r2SCAN predicts that LiHf2N3 (space group Cmcm) has a shear modulus of elasticity of 63 GPa and an elastic modulus of 163 GPa.